Calculated properties

crystal & system & functional & remark & result \\
\hline
hydroxylated α-Al2O3(0001), with 15.3 bridging OH per nm² & surface O atom (bonded to H and 2 Al, and to Zr of the adsorbate; level with the adsorbate-free surface's top heavy atom) beside the adsorbed product of the step O-H* + O-Zr(C5H5)(NMe2)2* → (O)2Zr(C5H5)(NMe2)* + HNMe2 (earlier: ZrCp(NMe2)3 binds at O-H and loses NMe2 as HNMe2), coverage 0.73 per nm² & r2SCAN+rVV10 & the product may have lower forms & oxygen–hydrogen bond length 0.96 angstrom; distance from O to its nearest bonded Al neighbour 1.87 angstrom; maximum bond distance r_max(O–Al) 2.00 angstrom; O(surface)-Zr(adsorbate) bond distance 2.36 angstrom \\
hydroxyl-terminated wurtzite ZnO(0001) with bridging OH at a surface density of 5.6 nm⁻² & surface O atom (bonded to H and Zn, and to B of the adsorbate; donating an H bond to O; 0.6 Å above the adsorbate-free surface's top heavy atom) beside intact adsorbed BF3, adsorbate coverage of 0.92 per nm² & r2SCAN+rVV10 & the slab has an unscreened polarization field; a bond of the surface opens & oxygen–hydrogen bond length 1.04 angstrom; oxygen–zinc bond length 1.99 angstrom; O(surface)-B(adsorbate) bond distance 1.43 angstrom; H-bond distance between its own H and the accepting O atom 1.49 angstrom \\
anatase TiO2(001) hydroxylated to 4.7 terminal OH groups/nm² & surface O atom (bonded to H and Ti, and to Ti of the adsorbate; 0.4 Å above the adsorbate-free surface's top heavy atom) beside the adsorbed product of the step O-Ti(OMe)3* + H2O → O-Ti(OH)(OMe)2* + MeOH (earlier: Ti(OMe)4 monomer binds at O-H and loses OMe as MeOH), adsorbate coverage of 0.78 per nm² & r2SCAN+rVV10 & the real surface's full reconstruction is left out; the product may have lower forms & oxygen–hydrogen bond length 0.96 angstrom; oxygen–titanium bond length 1.97 angstrom; O(surface)-Ti(adsorbate) bond distance 1.99 angstrom \\
α-quartz SiO2(0001) with 9.7 geminal silanols per nm² & O atom (in a molecule with no bond to the surface; bonded to H and C; donating an H bond to O) of intact adsorbed acetic acid, coverage 0.70 per nm² & r2SCAN+rVV10 & - & oxygen–hydrogen bond length 1.00 angstrom; oxygen–carbon bond length 1.31 angstrom; H-bond distance between its own H and the accepting O atom 1.67 angstrom; height z (z = 0 at the top heavy atom of the adsorbate-free surface) 2.3 angstrom \\
hydroxylated β-Ga2O3(010), with 5.8 terminal OH and 5.8 bridging OH per nm² & surface O atom (bonded to H and Ga, and to Ti of the adsorbate; 0.4 Å below the adsorbate-free surface's top heavy atom; one of 2 alike) beside the adsorbed product of the step O-H* + TiCl4 → O-TiCl3* + HCl, coverage 0.73 per nm² & r2SCAN+rVV10 & the product may have lower forms & oxygen–hydrogen bond length 0.96 angstrom; oxygen–gallium bond length 1.94 angstrom; O(surface)-Ti(adsorbate) bond distance 2.07 angstrom \\
a-InGaZnO4 (6.9 OH/nm²) & surface O atom (bonded to H and In, and to Al of the adsorbate; level with the adsorbate-free surface's top heavy atom) beside the adsorbed product of the step O-H* + O-AlEt2* → (O)2AlEt* + C2H6 (earlier: AlEt3 monomer binds at O-H and loses Et as C2H6), adsorbate coverage of 0.86 per nm² & r2SCAN+rVV10 & one small patch, and a learned potential made the glass; the surface is metastable, as it has a lower form; the product may have lower forms & oxygen–hydrogen bond length 0.96 angstrom; oxygen–indium bond length 2.26 angstrom; O(surface)-Al(adsorbate) bond distance 1.84 angstrom \\
a-Ta2O5 (4.7 OH/nm²) & surface O atom (bonded to H and 3 Ta; 2.6 Å below the adsorbate-free surface's top heavy atom) beside the adsorbed product of the step O-H* + O-Ta(NtBu)(NEt2)2* → (O)2Ta(NtBu)(NEt2)* + HNEt2 (earlier: Ta(NtBu)(NEt2)3 binds at O-H and loses NEt2 as HNEt2), adsorbate coverage of 0.79 per nm² & r2SCAN+rVV10 & one small patch, and a learned potential made the glass; the surface is metastable, as it has a lower form; the product may have lower forms & oxygen–hydrogen bond length 0.97 angstrom; distance from O to its nearest bonded Ta neighbour 2.24 angstrom; maximum bond distance r_max(O–Ta) 2.38 angstrom \\
pristine GaN(10-10) & O atom (bonded to H and C; donating an H bond to N) of intact adsorbed HCOOH, adsorbate coverage of 1.01 per nm² & r2SCAN+rVV10 & at best metastable, as a reacted form is lower & oxygen–hydrogen bond length 0.98 angstrom; oxygen–carbon bond length 1.40 angstrom; H-bond distance between its own H and the accepting N atom 2.17 angstrom; height z (z = 0 at the top heavy atom of the adsorbate-free surface) 2.0 angstrom \\
hydroxylated monoclinic ZrO2(-111), with 4.5 bridging OH per nm² & surface O atom (bonded to H and Zr, and to Si of the adsorbate; donating an H bond to Cl; 0.9 Å above the adsorbate-free surface's top heavy atom) beside intact adsorbed Si2Cl6, coverage 0.75 per nm² & r2SCAN+rVV10 & partly dissociated, with a bond stretched by over 18%; a bond of the surface opens & oxygen–hydrogen bond length 0.97 angstrom; oxygen–zirconium bond length 2.20 angstrom; O(surface)-Si(adsorbate) bond distance 1.76 angstrom; H-bond distance between its own H and the accepting Cl atom 2.25 angstrom \\
bare Al(111) surface & O atom (in H2O; bonded to 2 H, and to Al of the surface) of reacted H2O2 (split into H2O (on Al) and O (on Al)), adsorbate coverage of 0.91 per nm² & r2SCAN+rVV10 & other products may be lower & oxygen–hydrogen bond length 0.97 angstrom; O–Al(surf) bond length 2.04 angstrom; height z (z = 0 at the top heavy atom of the adsorbate-free surface) 2.5 angstrom \\
β-Si3N4(0001) termination carrying 6.0 OH + 6.0 NH per nm² & surface O atom (bonded to H and Si, and to In of the adsorbate; donating an H bond to N; level with the adsorbate-free surface's top heavy atom) beside intact adsorbed InMe3, adsorbate coverage of 0.67 per nm² & r2SCAN+rVV10 & the surface is metastable, as it has a lower form & oxygen–hydrogen bond length 0.99 angstrom; oxygen–silicon bond length 1.65 angstrom; O(surface)-In(adsorbate) bond distance 2.40 angstrom; H-bond distance between its own H and the accepting N atom 1.78 angstrom \\